Simulation summary

formula & system & method & remark & infrared intensity (per cell, summed over both in-plane directions) [km/mol] \\
\hline
low-cristobalite SiO$_2$(101) (single-silanol coverage: 4.9 nm⁻²) & band of the Si-O stretch of OH bonded to Hf and Si (one mode per cell) at the reacting site after the step O-H* + Hf(OMe)4 → O-Hf(OMe)3* + MeOH, 1.6 nm² cell & GGA-PBEsol & not checked against measurements; the product may have lower forms; rough, from few k-points & 170 \\